When LaPt2Al5 (Immm, no. 71) is calculated with r2SCAN, the net magnetization is 0.00 Bohr magnetons per atom.
When Ir(110) on a Cu3VSe4(100) substrate, lattice match 3 is calculated with r²SCAN+rVV10, the shortest interatomic distance across the interface is 2.38 Å and the interface dipole Δ is 0.216 eV.
When PbSe(100) on top of RbF(100) is calculated with r²SCAN+rVV10 with HSE06 band edges, the hole barrier from PbSe into RbF is 4.13 eV and the electron barrier from RbF into PbSe is -3.30 eV.
When PbF2(111) on a BaMoO4(101) substrate is calculated with r²SCAN+rVV10, the interface separation energy is 0.524 J/m2, the shortest interatomic distance across the interface is 2.57 Å and the interface dipole Δ is 1.06 eV.